{"formula": "Ru4GeP", "sg": "P4mm", "xc": "r²SCAN", "density of states within about 0.4 eV of the Fermi energy [states/eV per atom]": 0.894}
{"formula": "Ga2SeS", "sg": "R3m", "case": "sheet, 2 layers", "xc": "PBE0@PBE", "calculated band-gap energy [eV]": 3.14}
{"formula": "Si-I", "case": "neutral vacancy, 32-atom cell, from the pure elements", "experiment": "Si (Fd-3m): vacancy formation energy = 4 eV (single crystal, approximate value, deduced from VH4 complex concentration, quenching of hydrogen-doped samples)", "xc": "WC", "remark": "doubtful: it includes the strain energy of another functional's geometry", "E_f [eV]": 3.67}
{"formula": "AgCl", "sg": "P63mc", "case": "(10-10) surface, 14.5 Å film", "experiment": "bulk AgCl (Fm-3m): band gap = 3.2 eV (indirect)", "xc": "PBE", "calculated band-gap energy [eV]": 1.50}
{"formula": "Ge2SiC3", "sg": "Cm", "case": "neutral C vacancy (site 1 of 3), 36-atom cell, from the pure elements", "xc": "r²SCAN", "E_f [eV]": 2.03}
{"formula": "(110)-oriented β-AlLi surface", "sg": "Fd-3m", "case": "4.5 Å film", "xc": "r²SCAN", "density of states within about 0.2 eV of the Fermi energy [states/eV per atom]": 0.310}
{"formula": "SnPt2Se6 (tin platinum selenide)", "sg": "P-3m1", "case": "neutral antisite Sn on the Pt sublattice, 36-atom cell, from the pure elements", "xc": "LDA", "remark": "doubtful: it includes the strain energy of another functional's geometry", "E_f [eV]": -0.10}
{"formula": "YHfZrTi", "sg": "Cm", "xc": "PW91", "remark": "doubtful: it includes the strain energy of another functional's geometry", "formation energy [eV/atom]": 0.13}
{"formula": "orthorhombic BaCl2", "sg": "Pnma", "case": "(001) surface, 14.0 Å film", "xc": "r²SCAN", "electron affinity χ [eV]": 1.16}
{"formula": "CsKSe", "sg": "F-43m", "xc": "SevenNet-0 (machine-learned potential)", "formation energy [eV/atom]": -1.07}
{"formula": "CrPS4", "sg": "C2/m", "case": "sheet, 1 layer", "xc": "PET-OMat-S (machine-learned potential)", "remark": "doubtful: it includes the strain energy of another functional's geometry", "formation energy [eV/atom]": -0.46}
{"formula": "rock-salt ScP", "sg": "Fm-3m", "case": "neutral O interstitial, 32-atom cell, P-rich", "xc": "PW91", "remark": "doubtful: it includes the strain energy of another functional's geometry", "E_f [eV]": -1.18}
{"formula": "Ta2NbN3 (tantalum niobium nitride)", "sg": "P-62c", "xc": "PET-OMat-S (machine-learned potential)", "B0 [GPa]": 303}
{"formula": "Nb3AsP2", "sg": "Imm2", "xc": "PET-OMat-S (machine-learned potential)", "G_VRH [GPa]": 99.09, "E_Hill [GPa]": 250.2, "Poisson's ratio from the Hill-averaged bulk and shear moduli": 0.262, "polycrystalline P-wave velocity [km s⁻¹]": 6.689, "vt (polycrystal) [km s⁻¹]": 3.797, "Debye temperature (elastic) [K]": 491.4}
{"formula": "CoRu", "sg": "R-3m", "case": "(11-20) surface, 5.2 Å film", "xc": "r²SCAN", "remark": "doubtful: it includes the strain energy of another functional's geometry", "surface energy γ [J/m2]": 2.58}
{"formula": "MgBe2As2 (magnesium beryllium arsenide)", "sg": "P-3m1", "case": "(11-20)-oriented surface, 11.3 Å film", "xc": "LDA", "electron affinity χ [eV]": 4.02}
{"formula": "(11-20)-oriented Al2CTe surface", "sg": "R3m", "case": "3.6 Å film", "xc": "LDA", "remark": "doubtful: it includes the strain energy of another functional's geometry", "surface energy γ [J/m2]": 0.62}
{"formula": "(010)-oriented Hf4CN surface", "sg": "Cmmm", "case": "7.5 Å film", "xc": "PBEsol", "density of states within about 0.2 eV of the Fermi energy [states/eV per atom]": 0.808}
{"formula": "GaAl2N3 (gallium aluminum nitride)", "sg": "P-3m1", "case": "(11-20)-oriented surface, 8.7 Å film", "xc": "PBEsol+D3", "electron affinity χ [eV]": 4.12}
{"formula": "InGaAlAs3 (indium gallium aluminum arsenide)", "sg": "Pm", "xc": "revPBE+D3(BJ)", "remark": "doubtful: it includes the strain energy of another functional's geometry", "formation energy [eV/atom]": -0.25}
{"formula": "Sc3Cu2AuSi3 (scandium copper gold silicide)", "sg": "Amm2", "xc": "PET-OMAD-S (machine-learned potential)", "formation energy [eV/atom]": -0.77}
{"formula": "PbSO3", "sg": "Pnma", "xc": "LDA", "calculated band-gap energy [eV]": 3.66}
{"formula": "VZn3", "sg": "Pm-3m", "case": "(111) surface, 8.7 Å film", "xc": "PBEsol", "workfunction [eV]": 4.42}
{"formula": "SnMgO2", "sg": "P21/m", "case": "neutral Sn vacancy, 32-atom cell, from the pure elements", "xc": "PBE+D3(BJ)", "remark": "doubtful: it includes the strain energy of another functional's geometry", "E_f [eV]": 3.82}
{"formula": "TiMo2RuN2", "sg": "Imm2", "case": "(100) surface, 6.3 Å film", "xc": "PBEsol", "density of states within about 0.2 eV of the Fermi energy [states/eV per atom]": 0.654}
{"formula": "Ga2TeSe", "sg": "R3m", "case": "two-dimensional structure, 1 layer", "xc": "PBE+D3(BJ)", "cleaving energy [J/m2]": 0.32}
{"formula": "Sr3BaF4I4", "sg": "I4mm", "xc": "HSE06@PBE", "calculated band-gap energy [eV]": 5.23}
{"formula": "SnO (tin oxide)", "sg": "Pmn21", "case": "two-dimensional structure, 2 layers", "xc": "PBE+D3(BJ)", "cleaving energy [J/m2]": 0.41}
{"formula": "YHf2B6 (yttrium hafnium boride)", "sg": "R-3m", "xc": "PET-OMAD-S (machine-learned potential)", "formation energy [eV/atom]": -0.90}
{"formula": "MgGeN2", "sg": "P3m1", "case": "(11-20) surface, 4.8 Å film", "xc": "PBEsol", "surface energy γ [J/m2]": 1.41}
{"formula": "Zn2GeSiN4", "sg": "Pc", "xc": "PBE", "electron band mass [mₑ]": 0.25}
{"formula": "In5P3Sb2", "sg": "I-4m2", "case": "(100) surface, 4.3 Å film", "xc": "PBE+D3", "electron affinity χ [eV]": 3.50}